Relaxed structures from a DFT study of interstitial Ag in Ge4SeS3 (P-1)

They can include metastable forms and reference structures, such as a clean host or a free molecule. Learned potentials proposed many of the starting structures, and made any amorphous part.

The host's own cell (Ge4SeS3), relaxed in HSE06 with the lattice held:
{"group": "P-1", "cell": {"a": 5.773, "b": 5.773, "c": 11.269, "alpha": 101.63, "beta": 101.96, "gamma": 101.46}, "sites": [["Ge", "2i", 0.1357, 0.759, 0.6291], ["Ge", "2i", 0.2474, 0.3798, 0.8778], ["Ge", "2i", 0.2537, 0.1122, 0.1173], ["Ge", "2i", 0.3786, 0.755, 0.371], ["S", "2i", 0.1932, 0.7024, 0.1498], ["S", "2i", 0.2126, 0.1955, 0.658], ["S", "2i", 0.3037, 0.7933, 0.85], ["Se", "2i", 0.3003, 0.297, 0.3496]]}

A periodic cell (1 Ag, 32 Ge, 24 S and 8 Se atoms, charge +2, net moment 1 μB), relaxed in HSE06:
65
Lattice="2.3529 -11.3034 -0.0003 -11.5463 -0.0593 -0.0006 -3.515 2.8268 -10.6645" pbc="T T T"
Ge -12.646 -7.386 -9.637
Ge -6.931 -7.339 -9.532
Ge -4.627 -4.537 -9.491
Ge -5.695 1.013 -9.521
Ge -10.302 -4.64 -9.374
Ge -13.72 -1.926 -9.435
Ge -8.007 -1.801 -9.404
Ge -11.32 0.972 -9.404
S -3.466 -7.832 -9.23
S -13.685 0.498 -9.199
S -9.207 -7.904 -9.091
S -12.701 -5.036 -9.091
S -6.988 -4.959 -9.084
S -10.385 -2.229 -9.077
S -4.6 -2.173 -9.108
S -8.038 0.63 -9.09
Se -0.434 -7.882 -7.196
S -4.965 0.537 -7.197
S -4.044 -4.955 -7.108
Se -6.421 -7.775 -7.044
Ge -4.06 -7.242 -7.004
S -9.783 -5.047 -7.02
S -10.856 0.582 -7.042
Se -1.724 -2.179 -6.921
Se -7.513 -2.116 -6.913
Ge -2.558 0.871 -6.894
Ge -9.552 -7.425 -6.714
Ge -1.634 -4.709 -6.722
Ge -7.424 -4.644 -6.683
Ge -10.739 -1.831 -6.711
Ge -4.973 -1.83 -6.732
Ge -8.499 0.975 -6.741
Ag -2.51 -8.675 -5.714
Ge -11.085 -3.909 -3.953
Ge -8.854 -1.14 -3.959
Ge -3.057 -1.101 -3.953
Ge -9.921 -9.575 -3.937
Ge -7.715 -6.768 -3.913
Ge -5.316 -3.847 -3.944
Ge -4.236 -9.522 -3.735
Ge -1.979 -6.671 -3.723
Se -10.995 -6.451 -3.715
Se -5.197 -6.378 -3.704
Se -12.097 -0.788 -3.723
Se -6.348 -0.706 -3.686
S -7.563 -9.17 -3.592
S -8.712 -3.533 -3.644
S -2.94 -3.496 -3.648
S -1.89 -9.075 -3.315
S 1.186 -9.156 -1.556
S -8.094 -6.348 -1.571
S -5.783 -3.534 -1.58
S -0.021 -3.516 -1.591
S -9.242 -0.703 -1.595
S -3.435 -0.729 -1.555
S -4.766 -9.113 -1.462
S -2.398 -6.233 -1.427
Ge -7.102 -9.618 -1.26
Ge -8.179 -3.922 -1.299
Ge -2.429 -3.811 -1.285
Ge -11.584 -1.18 -1.256
Ge -10.461 -6.786 -1.245
Ge -4.801 -6.657 -1.198
Ge -5.814 -1.136 -1.211
Ge -1.104 -9.686 -1.008

A periodic cell (1 Ag, 32 Ge, 24 S and 8 Se atoms, net moment 1 μB), relaxed in HSE06:
65
Lattice="2.3529 -11.3034 -0.0003 -11.5463 -0.0593 -0.0006 -3.515 2.8268 -10.6645" pbc="T T T"
Ag -9.985 -3.568 -10.663
Ge -6.777 -7.432 -9.354
Ge -1.092 -7.35 -9.372
Ge -2.217 -1.787 -9.362
Ge -4.492 -4.629 -9.294
Ge -8.103 -1.62 -9.335
Ge -11.35 0.891 -9.298
Ge -5.683 1.095 -9.324
Ge -10.44 -5.52 -9.139
S -6.889 -5.017 -9.054
S -4.607 -2.205 -9.068
S -13.773 0.571 -9.063
S -9.105 -7.876 -8.98
S -3.475 -7.83 -9.033
S -12.866 -5.036 -8.998
S -10.473 -1.765 -9.007
S -8.047 0.776 -9.004
S -5.107 0.638 -7.005
Se -6.329 -7.754 -6.867
Se -0.523 -7.8 -6.91
S -9.764 -5.102 -6.907
S -4.045 -4.982 -6.933
Se -7.548 -2.12 -6.894
Se -1.771 -2.116 -6.87
S -10.936 0.703 -6.904
Ge -3.826 -7.384 -6.67
Ge -7.374 -4.657 -6.726
Ge -1.674 -4.647 -6.657
Ge -5.019 -1.764 -6.721
Ge -10.805 -1.728 -6.657
Ge -2.728 0.977 -6.716
Ge -9.556 -7.506 -6.602
Ge -8.552 1.032 -6.642
Ge -4.002 -9.562 -4.076
Ge -7.627 -6.78 -4.112
Ge -9.905 -9.526 -3.951
Ge -1.85 -6.797 -4.047
Ge -11.162 -3.845 -3.961
Ge -5.297 -3.848 -3.974
Ge -8.863 -1.037 -4.008
Ge -3.072 -1.09 -3.946
Se -10.94 -6.389 -3.755
Se -5.123 -6.399 -3.815
Se -6.319 -0.76 -3.777
S -1.656 -9.187 -3.683
S -7.522 -9.149 -3.688
S -8.786 -3.43 -3.729
Se -12.101 -0.751 -3.726
S -2.941 -3.491 -3.625
S -8.218 -6.176 -1.779
S -4.501 -9.249 -1.707
S 1.208 -9.119 -1.583
S -2.223 -6.35 -1.643
S -5.856 -3.481 -1.637
S -0.02 -3.471 -1.581
S -9.221 -0.662 -1.626
S -3.452 -0.674 -1.586
Ge -6.927 -9.565 -1.373
Ge -4.493 -6.901 -1.441
Ge -8.282 -3.768 -1.412
Ge -1.187 -9.557 -1.302
Ge 1.032 -6.703 -1.264
Ge -2.405 -3.907 -1.277
Ge -5.842 -1.072 -1.276
Ge -11.597 -1.104 -1.233

The host's own cell (Ge4SeS3), relaxed in DD-RSH-CAM with the lattice held:
{"group": "P-1", "cell": {"a": 5.773, "b": 5.773, "c": 11.269, "alpha": 101.63, "beta": 101.96, "gamma": 101.46}, "sites": [["Ge", "2i", 0.1361, 0.7589, 0.6289], ["Ge", "2i", 0.2478, 0.3801, 0.8785], ["Ge", "2i", 0.2536, 0.1115, 0.1163], ["Ge", "2i", 0.3789, 0.7556, 0.3715], ["S", "2i", 0.1932, 0.7018, 0.1495], ["S", "2i", 0.2124, 0.1956, 0.6579], ["S", "2i", 0.3034, 0.7938, 0.8505], ["Se", "2i", 0.3007, 0.2965, 0.3496]]}

A periodic cell (1 Ag, 32 Ge, 24 S and 8 Se atoms, charge +2, net moment 1 μB), relaxed in DD-RSH-CAM:
65
Lattice="2.3529 -11.3034 -0.0003 -11.5463 -0.0593 -0.0006 -3.515 2.8268 -10.6645" pbc="T T T"
Ge -12.649 -7.385 -9.653
Ge -6.936 -7.337 -9.551
Ge -4.628 -4.532 -9.505
Ge -5.694 1.014 -9.534
Ge -10.303 -4.642 -9.38
Ge -13.719 -1.927 -9.446
Ge -8.009 -1.802 -9.413
Ge -11.316 0.968 -9.413
S -3.47 -7.83 -9.23
S -13.681 0.497 -9.21
S -9.207 -7.91 -9.099
S -12.704 -5.035 -9.098
S -6.99 -4.956 -9.09
S -10.388 -2.228 -9.08
S -4.601 -2.168 -9.118
S -8.039 0.63 -9.095
Se -0.421 -7.882 -7.214
S -4.956 0.525 -7.212
Se -6.43 -7.77 -7.059
S -4.053 -4.941 -7.119
Ge -4.063 -7.231 -6.996
S -9.783 -5.05 -7.021
S -10.856 0.58 -7.045
Se -1.727 -2.174 -6.921
Se -7.515 -2.111 -6.912
Ge -2.551 0.868 -6.9
Ge -9.546 -7.429 -6.714
Ge -1.639 -4.711 -6.721
Ge -7.424 -4.644 -6.68
Ge -10.738 -1.833 -6.707
Ge -4.969 -1.835 -6.733
Ge -8.497 0.977 -6.739
Ag -2.498 -8.686 -5.713
Ge -11.086 -3.909 -3.956
Ge -8.853 -1.138 -3.964
Ge -3.061 -1.1 -3.958
Ge -9.925 -9.572 -3.939
Ge -7.716 -6.766 -3.915
Ge -5.317 -3.847 -3.945
Ge -4.245 -9.518 -3.722
Ge -1.982 -6.673 -3.714
Se -10.993 -6.456 -3.713
Se -5.192 -6.382 -3.708
Se -12.095 -0.789 -3.717
Se -6.345 -0.709 -3.675
S -7.566 -9.168 -3.589
S -8.712 -3.533 -3.644
S -2.94 -3.496 -3.649
S -1.896 -9.075 -3.286
S 1.184 -9.154 -1.551
S -8.089 -6.348 -1.566
S -5.779 -3.54 -1.572
S -0.02 -3.517 -1.585
S -9.24 -0.702 -1.592
S -3.433 -0.73 -1.553
S -4.77 -9.117 -1.444
S -2.397 -6.23 -1.416
Ge -7.107 -9.616 -1.25
Ge -8.178 -3.922 -1.292
Ge -2.432 -3.806 -1.278
Ge -10.458 -6.784 -1.234
Ge -4.802 -6.657 -1.19
Ge -11.58 -1.181 -1.244
Ge -5.809 -1.141 -1.197
Ge -1.105 -9.685 -0.989

A periodic cell (1 Ag, 32 Ge, 24 S and 8 Se atoms, net moment 1 μB), relaxed in DD-RSH-CAM:
65
Lattice="2.3529 -11.3034 -0.0003 -11.5463 -0.0593 -0.0006 -3.515 2.8268 -10.6645" pbc="T T T"
Ge -6.78 -7.433 -9.366
Ge -1.096 -7.356 -9.382
Ge -2.218 -1.789 -9.37
Ge -4.488 -4.631 -9.299
Ge -8.107 -1.617 -9.336
Ge -11.349 0.886 -9.302
Ge -5.68 1.094 -9.331
Ge -10.43 -5.534 -9.134
S -6.891 -5.016 -9.061
S -4.61 -2.206 -9.07
S -13.775 0.572 -9.067
S -9.114 -7.872 -8.981
S -3.478 -7.83 -9.037
S -12.858 -5.037 -9.003
S -10.481 -1.757 -8.993
S -8.046 0.777 -9.008
S -5.107 0.637 -7.006
Se -6.334 -7.75 -6.87
Se -0.53 -7.801 -6.91
S -9.764 -5.101 -6.897
S -4.044 -4.982 -6.932
Se -7.552 -2.116 -6.89
Se -1.777 -2.114 -6.868
S -10.939 0.712 -6.899
Ge -3.825 -7.386 -6.663
Ge -7.372 -4.658 -6.724
Ge -1.673 -4.648 -6.654
Ge -5.017 -1.766 -6.716
Ge -2.727 0.974 -6.713
Ge -9.558 -7.508 -6.59
Ge -10.809 -1.72 -6.64
Ge -8.553 1.033 -6.638
Ge -3.998 -9.565 -4.083
Ge -7.628 -6.779 -4.126
Ge -1.849 -6.796 -4.059
Ge -9.908 -9.525 -3.952
Ge -5.298 -3.85 -3.975
Ge -11.167 -3.844 -3.962
Ge -8.865 -1.031 -4.013
Ge -3.074 -1.089 -3.949
Se -10.938 -6.392 -3.76
Se -5.115 -6.405 -3.819
Se -6.315 -0.766 -3.777
S -1.653 -9.186 -3.686
S -7.524 -9.148 -3.692
S -8.79 -3.426 -3.732
Se -12.099 -0.753 -3.727
S -2.94 -3.491 -3.625
S -8.229 -6.171 -1.792
S -4.495 -9.255 -1.708
S 1.212 -9.119 -1.576
S -2.207 -6.352 -1.647
S -5.858 -3.484 -1.632
S -0.017 -3.47 -1.573
S -9.218 -0.66 -1.622
S -3.449 -0.675 -1.583
Ge -6.926 -9.562 -1.372
Ge -4.475 -6.904 -1.439
Ge -8.288 -3.765 -1.411
Ge -1.187 -9.555 -1.296
Ge 1.029 -6.699 -1.258
Ge -2.406 -3.908 -1.27
Ge -5.842 -1.073 -1.266
Ge -11.597 -1.101 -1.223
Ag -6.471 -6.392 0

A periodic cell (32 Ge, 24 S and 8 Se atoms), relaxed in HSE06:
64
Lattice="2.3529 -11.3034 -0.0003 -11.5463 -0.0593 -0.0006 -3.515 2.8268 -10.6645" pbc="T T T"
Ge -6.858 -7.427 -9.417
Ge -1.085 -7.398 -9.417
Ge -10.299 -4.635 -9.365
Ge -4.526 -4.605 -9.365
Ge -8.035 -1.776 -9.417
Ge -2.261 -1.746 -9.417
Ge -11.475 1.017 -9.365
Ge -5.702 1.046 -9.365
S -9.225 -7.871 -9.073
S -3.452 -7.841 -9.073
S -12.685 -5.042 -9.07
S -6.912 -5.013 -9.069
S -10.402 -2.219 -9.073
S -4.629 -2.189 -9.072
S -13.861 0.609 -9.069
S -8.088 0.639 -9.069
S -9.76 -5.044 -7.02
S -3.987 -5.014 -7.02
S -10.937 0.608 -7.02
S -5.164 0.638 -7.02
Se -6.351 -7.798 -6.937
Se -0.578 -7.769 -6.936
Se -7.528 -2.146 -6.936
Se -1.755 -2.117 -6.936
Ge -9.615 -7.44 -6.711
Ge -3.842 -7.41 -6.711
Ge -7.392 -4.671 -6.71
Ge -1.619 -4.642 -6.71
Ge -10.791 -1.788 -6.711
Ge -5.018 -1.758 -6.71
Ge -8.568 0.981 -6.71
Ge -2.795 1.01 -6.71
Ge -9.913 -9.546 -3.956
Ge -4.14 -9.516 -3.955
Ge -7.69 -6.778 -3.955
Ge -1.917 -6.748 -3.955
Ge -11.09 -3.894 -3.955
Ge -5.316 -3.865 -3.955
Ge -8.867 -1.126 -3.955
Ge -3.094 -1.096 -3.955
Se -10.954 -6.419 -3.729
Se -5.181 -6.389 -3.729
Se -12.13 -0.767 -3.729
Se -6.357 -0.737 -3.729
S -7.545 -9.174 -3.645
S -1.772 -9.144 -3.645
S -8.721 -3.522 -3.645
S -2.948 -3.492 -3.645
S -4.62 -9.175 -1.596
S 1.153 -9.145 -1.596
S -8.08 -6.347 -1.593
S -2.307 -6.317 -1.593
S -5.796 -3.523 -1.596
S -0.024 -3.494 -1.596
S -9.256 -0.695 -1.593
S -3.483 -0.665 -1.593
Ge -7.007 -9.582 -1.3
Ge -1.233 -9.553 -1.3
Ge -8.183 -3.931 -1.3
Ge -2.41 -3.901 -1.3
Ge -10.447 -6.79 -1.249
Ge -4.674 -6.76 -1.249
Ge -11.623 -1.138 -1.249
Ge -5.85 -1.109 -1.248

A periodic cell (1 Ag, 32 Ge, 24 S and 8 Se atoms, charge +2, atomic moments summing to 0.7 μB), relaxed in HSE06:
65
Lattice="2.3529 -11.3034 -0.0003 -11.5463 -0.0593 -0.0006 -3.515 2.8268 -10.6645" pbc="T T T"
Ge -12.641 -7.39 -9.636
Ge -6.927 -7.342 -9.535
Ge -4.623 -4.54 -9.493
Ge -5.693 1.01 -9.524
Ge -10.3 -4.642 -9.376
Ge -13.717 -1.929 -9.434
Ge -8.005 -1.805 -9.405
Ge -11.317 0.97 -9.405
S -3.463 -7.834 -9.234
S -13.682 0.495 -9.199
S -9.204 -7.906 -9.091
S -12.699 -5.039 -9.093
S -6.985 -4.96 -9.084
S -10.384 -2.23 -9.077
S -4.597 -2.174 -9.11
S -8.038 0.627 -9.094
Se -0.431 -7.886 -7.197
S -4.963 0.537 -7.198
Se -6.418 -7.779 -7.05
S -4.042 -4.958 -7.112
Ge -4.055 -7.247 -7.008
S -9.782 -5.048 -7.023
S -10.854 0.58 -7.043
Se -1.722 -2.181 -6.922
Se -7.511 -2.119 -6.916
Ge -2.557 0.868 -6.892
Ge -9.55 -7.426 -6.713
Ge -1.632 -4.712 -6.727
Ge -7.421 -4.647 -6.685
Ge -10.736 -1.832 -6.71
Ge -4.971 -1.831 -6.734
Ge -8.495 0.973 -6.745
Ag -2.513 -8.674 -5.712
Ge -11.087 -3.905 -3.951
Ge -8.858 -1.137 -3.958
Ge -3.059 -1.1 -3.952
Ge -9.923 -9.57 -3.935
Ge -7.717 -6.766 -3.911
Ge -5.318 -3.846 -3.944
Ge -4.239 -9.519 -3.733
Ge -1.984 -6.669 -3.721
Se -10.998 -6.447 -3.712
Se -5.199 -6.377 -3.701
Se -12.099 -0.784 -3.72
Se -6.352 -0.704 -3.683
S -7.564 -9.168 -3.589
S -8.713 -3.531 -3.641
S -2.941 -3.494 -3.648
S -1.893 -9.073 -3.313
S 1.186 -9.153 -1.555
S -8.094 -6.345 -1.569
S -5.784 -3.533 -1.581
S -0.023 -3.513 -1.59
S -9.244 -0.701 -1.593
S -3.437 -0.73 -1.555
S -4.77 -9.11 -1.459
S -2.4 -6.23 -1.423
Ge -7.107 -9.616 -1.256
Ge -8.18 -3.92 -1.296
Ge -2.432 -3.806 -1.286
Ge -11.587 -1.176 -1.256
Ge -10.463 -6.783 -1.244
Ge -4.804 -6.653 -1.197
Ge -5.817 -1.134 -1.211
Ge -1.105 -9.685 -1.007

A periodic cell (1 Ag, 32 Ge, 24 S and 8 Se atoms, charge +1), relaxed in HSE06:
65
Lattice="2.3529 -11.3034 -0.0003 -11.5463 -0.0593 -0.0006 -3.515 2.8268 -10.6645" pbc="T T T"
Ge -1.111 -7.353 -9.575
Ge -5.734 1.059 -9.563
Ge -6.933 -7.352 -9.528
Ge -4.615 -4.55 -9.471
Ge -10.3 -4.647 -9.366
Ge -13.723 -1.924 -9.437
Ge -8.011 -1.793 -9.409
Ge -11.322 0.963 -9.409
S -3.504 -7.804 -9.197
S -13.695 0.499 -9.22
S -9.22 -7.914 -9.106
S -12.699 -5.032 -9.084
S -6.983 -4.946 -9.078
S -10.383 -2.232 -9.07
S -4.594 -2.177 -9.102
S -8.073 0.638 -9.107
S -4.967 0.518 -7.242
Se -0.446 -7.867 -7.13
S -4.05 -4.936 -7.091
Se -6.452 -7.766 -7.021
S -9.777 -5.055 -7.021
S -10.866 0.58 -7.034
Ge -4.082 -7.235 -6.936
Se -1.723 -2.168 -6.925
Se -7.511 -2.112 -6.92
Ge -2.564 0.879 -6.911
Ge -9.545 -7.448 -6.74
Ge -1.632 -4.701 -6.723
Ge -7.414 -4.645 -6.698
Ge -10.739 -1.825 -6.702
Ge -4.97 -1.828 -6.734
Ge -8.509 0.99 -6.748
Ag -2.547 -8.767 -5.749
Ge -11.077 -3.928 -3.955
Ge -9.913 -9.566 -3.929
Ge -7.706 -6.774 -3.927
Ge -5.317 -3.855 -3.945
Ge -8.842 -1.137 -3.947
Ge -3.058 -1.094 -3.94
Ge -4.282 -9.494 -3.697
Ge -1.975 -6.687 -3.736
Se -10.972 -6.462 -3.711
Se -5.177 -6.389 -3.726
Se -12.092 -0.79 -3.744
Se -6.335 -0.708 -3.7
S -7.554 -9.171 -3.628
S -8.707 -3.535 -3.639
S -2.943 -3.49 -3.648
S -1.896 -9.076 -3.343
S -8.066 -6.349 -1.572
S -5.782 -3.536 -1.587
S -0.018 -3.519 -1.603
S -9.235 -0.696 -1.594
S -3.437 -0.721 -1.554
S 1.218 -9.168 -1.546
S -4.739 -9.114 -1.394
S -2.368 -6.234 -1.419
Ge -7.11 -9.59 -1.261
Ge -8.172 -3.929 -1.299
Ge -2.42 -3.819 -1.29
Ge -11.585 -1.171 -1.274
Ge -10.434 -6.8 -1.244
Ge -4.773 -6.664 -1.202
Ge -5.824 -1.127 -1.239
Ge -1.104 -9.648 -1.027

A periodic cell (1 Ag, 32 Ge, 24 S and 8 Se atoms, atomic moments summing to 0.5 μB), relaxed in HSE06:
65
Lattice="2.3529 -11.3034 -0.0003 -11.5463 -0.0593 -0.0006 -3.515 2.8268 -10.6645" pbc="T T T"
Ag -9.982 -3.57 -10.66
Ge -6.771 -7.435 -9.353
Ge -1.091 -7.353 -9.371
Ge -2.212 -1.789 -9.361
Ge -4.488 -4.632 -9.294
Ge -8.101 -1.618 -9.335
Ge -11.346 0.89 -9.297
Ge -5.682 1.095 -9.326
Ge -10.438 -5.526 -9.145
S -6.886 -5.019 -9.055
S -4.603 -2.208 -9.069
S -13.771 0.569 -9.062
S -9.102 -7.877 -8.981
S -3.475 -7.831 -9.031
S -12.863 -5.04 -8.998
S -10.471 -1.763 -9.008
S -8.047 0.777 -9.003
S -5.106 0.636 -7.007
Se -6.328 -7.756 -6.866
Se -0.521 -7.803 -6.911
S -9.762 -5.105 -6.91
S -4.043 -4.984 -6.933
Se -7.545 -2.122 -6.895
Se -1.768 -2.118 -6.87
S -10.935 0.702 -6.903
Ge -3.823 -7.387 -6.667
Ge -7.372 -4.66 -6.726
Ge -1.671 -4.65 -6.656
Ge -5.015 -1.767 -6.721
Ge -10.802 -1.728 -6.655
Ge -2.727 0.973 -6.716
Ge -9.554 -7.509 -6.604
Ge -8.55 1.029 -6.641
Ge -4.005 -9.559 -4.075
Ge -7.632 -6.778 -4.113
Ge -9.91 -9.523 -3.952
Ge -1.854 -6.796 -4.048
Ge -11.164 -3.842 -3.961
Ge -5.302 -3.844 -3.973
Ge -8.866 -1.036 -4.009
Ge -3.075 -1.088 -3.946
Se -10.943 -6.387 -3.755
Se -5.126 -6.396 -3.816
Se -6.321 -0.758 -3.777
S -1.658 -9.186 -3.683
S -7.525 -9.147 -3.687
S -8.787 -3.43 -3.728
Se -12.104 -0.749 -3.726
S -2.943 -3.489 -3.624
S -8.217 -6.175 -1.777
S -4.503 -9.246 -1.707
S 1.206 -9.117 -1.584
S -2.226 -6.348 -1.644
S -5.858 -3.478 -1.636
S -0.021 -3.468 -1.58
S -9.222 -0.661 -1.627
S -3.454 -0.672 -1.585
Ge -6.929 -9.564 -1.371
Ge -4.499 -6.896 -1.443
Ge -8.284 -3.767 -1.409
Ge -1.191 -9.555 -1.302
Ge 1.03 -6.699 -1.266
Ge -2.407 -3.905 -1.276
Ge -5.846 -1.069 -1.277
Ge -11.6 -1.1 -1.235

A periodic cell (1 Ag, 32 Ge, 24 S and 8 Se atoms, charge -1), relaxed in HSE06:
65
Lattice="2.3529 -11.3034 -0.0003 -11.5463 -0.0593 -0.0006 -3.515 2.8268 -10.6645" pbc="T T T"
Ge -1.105 -7.379 -9.452
Ge -2.29 -1.743 -9.421
Ge -5.725 1.024 -9.353
Ge -6.752 -7.564 -9.301
Ge -4.443 -4.624 -9.335
Ge -8.136 -1.756 -9.339
Ge -11.471 0.986 -9.321
Ge -10.444 -4.517 -9.191
S -3.464 -7.845 -9.058
S -4.661 -2.202 -9.059
S -13.88 0.618 -9.056
S -9.158 -7.903 -9.038
S -12.754 -4.999 -9.014
S -10.506 -2.146 -8.95
S -8.137 0.659 -8.996
S -6.772 -5.154 -8.897
Se -0.576 -7.756 -6.957
S -3.976 -5.017 -6.972
S -10.974 0.65 -6.951
S -5.17 0.639 -6.994
S -9.795 -5.021 -6.939
Se -7.54 -2.168 -6.909
Se -1.827 -2.087 -6.899
Se -6.3 -7.847 -6.83
Ge -9.624 -7.448 -6.688
Ge -3.784 -7.426 -6.669
Ge -5.015 -1.761 -6.693
Ge -2.802 1.017 -6.694
Ge -7.428 -4.677 -6.569
Ge -1.639 -4.612 -6.612
Ge -10.891 -1.732 -6.572
Ge -8.583 0.936 -6.629
Ge -5.384 -3.793 -4.105
Ge -4.127 -9.495 -3.956
Ge -11.044 -3.889 -3.967
Ge -8.84 -1.153 -4.003
Ge -9.899 -9.529 -3.903
Ge -7.651 -6.738 -3.878
Ge -1.855 -6.69 -3.877
Ge -3.116 -1.049 -3.924
Se -10.855 -6.433 -3.832
Se -5.112 -6.299 -3.778
S -8.659 -3.549 -3.777
Se -6.326 -0.753 -3.829
S -1.751 -9.117 -3.678
S -3.022 -3.442 -3.673
Se -12.138 -0.768 -3.712
S -7.527 -9.166 -3.636
S -5.961 -3.466 -1.747
S -4.566 -9.567 -1.631
S 1.118 -9.096 -1.572
S -8.101 -6.285 -1.579
S -1.96 -6.336 -1.559
S 0.214 -3.558 -1.636
S -9.238 -0.803 -1.637
S -3.545 -0.618 -1.582
Ge -4.459 -5.634 -1.41
Ge -2.56 -3.96 -1.355
Ge -8.334 -3.868 -1.402
Ge -6.925 -9.708 -1.339
Ge -1.282 -9.482 -1.336
Ge -10.509 -6.706 -1.326
Ge -11.563 -1.305 -1.27
Ge -5.944 -0.985 -1.313
Ag -4.988 -7.653 -0.078

A periodic cell (1 Ag, 32 Ge, 24 S and 8 Se atoms, charge +3), relaxed in HSE06:
65
Lattice="2.3529 -11.3034 -0.0003 -11.5463 -0.0593 -0.0006 -3.515 2.8268 -10.6645" pbc="T T T"
Ge -1.914 -6.802 -10.073
Ag -14.565 2.413 -9.679
Ge -6.831 -7.446 -9.392
Ge -10.276 -4.68 -9.373
Ge -7.985 -1.81 -9.381
Ge -5.793 1.145 -9.364
Ge -4.611 -4.556 -9.329
Ge -2.216 -1.894 -9.343
S -3.8 -7.672 -9.109
S -6.976 -5.02 -9.052
S -12.801 -4.916 -9.141
S -10.362 -2.272 -9.051
S -4.615 -2.148 -9.05
Ge -11.25 0.882 -9.123
S -9.157 -8.005 -9.003
S -8.105 0.625 -8.996
S -13.594 0.404 -8.752
Se -0.591 -7.857 -7.288
S -9.818 -5.099 -7.024
S -4.114 -4.904 -6.954
S -5.209 0.693 -7.023
Se -6.376 -7.819 -6.882
Se -7.507 -2.177 -6.894
Se -1.7 -2.187 -6.852
S -10.803 0.506 -6.764
Ge -9.709 -7.484 -6.728
Ge -7.421 -4.724 -6.684
Ge -10.705 -1.96 -6.657
Ge -5.001 -1.721 -6.691
Ge -3.92 -7.272 -6.612
Ge -1.743 -4.704 -6.636
Ge -8.415 0.972 -6.591
Ge -2.916 1.062 -6.462
Ge -9.607 -9.651 -4.306
Ge -8.674 -1.235 -4.116
Ge -4.146 -9.513 -3.967
Ge -10.933 -3.937 -3.972
Ge -7.657 -6.741 -3.933
Ge -1.928 -6.651 -3.865
Ge -5.253 -3.843 -3.932
Ge -3.064 -1.085 -3.886
S -7.406 -9.176 -3.654
S -1.78 -9.066 -3.669
Se -10.916 -6.475 -3.703
Se -5.132 -6.38 -3.733
Se -6.228 -0.732 -3.732
S -8.579 -3.605 -3.642
S -2.874 -3.47 -3.594
Se -12.055 -0.79 -3.6
S -9.019 -0.752 -1.709
S -4.605 -9.17 -1.582
S -8.034 -6.372 -1.558
S -5.686 -3.55 -1.564
S -3.481 -0.594 -1.554
S 1.015 -9.017 -1.52
S -2.292 -6.269 -1.506
S 0.103 -3.494 -1.529
Ge -11.227 -1.271 -1.379
Ge -6.934 -9.645 -1.323
Ge -1.446 -9.496 -1.311
Ge -8.062 -3.954 -1.255
Ge -4.683 -6.727 -1.234
Ge -10.43 -6.608 -1.225
Ge -2.383 -3.85 -1.249
Ge -5.818 -1.135 -1.219

A periodic cell (32 Ge, 24 S and 8 Se atoms), relaxed in DD-RSH-CAM:
64
Lattice="2.3529 -11.3034 -0.0003 -11.5463 -0.0593 -0.0006 -3.515 2.8268 -10.6645" pbc="T T T"
Ge -6.859 -7.425 -9.412
Ge -1.086 -7.395 -9.411
Ge -10.303 -4.634 -9.362
Ge -4.53 -4.605 -9.361
Ge -8.036 -1.773 -9.411
Ge -2.263 -1.744 -9.411
Ge -11.48 1.017 -9.361
Ge -5.707 1.047 -9.361
S -9.219 -7.875 -9.068
S -3.446 -7.845 -9.068
S -12.682 -5.046 -9.066
S -6.909 -5.016 -9.066
S -10.395 -2.223 -9.068
S -4.622 -2.194 -9.067
S -13.858 0.606 -9.066
S -8.085 0.636 -9.066
S -9.757 -5.042 -7.03
S -3.984 -5.012 -7.029
S -10.934 0.61 -7.03
S -5.161 0.64 -7.029
Se -6.352 -7.808 -6.94
Se -0.579 -7.778 -6.94
Se -7.528 -2.156 -6.94
Se -1.755 -2.127 -6.94
Ge -9.623 -7.431 -6.723
Ge -3.85 -7.401 -6.723
Ge -7.397 -4.675 -6.721
Ge -1.624 -4.645 -6.721
Ge -10.799 -1.779 -6.723
Ge -5.026 -1.75 -6.723
Ge -8.573 0.977 -6.721
Ge -2.8 1.006 -6.721
Ge -9.908 -9.542 -3.945
Ge -4.135 -9.513 -3.944
Ge -7.682 -6.786 -3.943
Ge -1.909 -6.757 -3.943
Ge -11.085 -3.89 -3.945
Ge -5.311 -3.861 -3.944
Ge -8.859 -1.134 -3.943
Ge -3.086 -1.105 -3.943
Se -10.953 -6.409 -3.726
Se -5.18 -6.38 -3.725
Se -12.13 -0.758 -3.725
Se -6.357 -0.728 -3.725
S -7.548 -9.175 -3.636
S -1.775 -9.146 -3.636
S -8.724 -3.524 -3.636
S -2.951 -3.494 -3.636
S -4.623 -9.171 -1.599
S 1.15 -9.142 -1.599
S -8.086 -6.342 -1.598
S -2.313 -6.313 -1.598
S -5.8 -3.52 -1.599
S -0.027 -3.49 -1.599
S -9.263 -0.691 -1.598
S -3.49 -0.661 -1.598
Ge -7.002 -9.583 -1.304
Ge -1.229 -9.553 -1.304
Ge -10.446 -6.792 -1.254
Ge -4.673 -6.762 -1.254
Ge -8.178 -3.931 -1.304
Ge -2.405 -3.902 -1.304
Ge -11.622 -1.14 -1.254
Ge -5.849 -1.111 -1.254
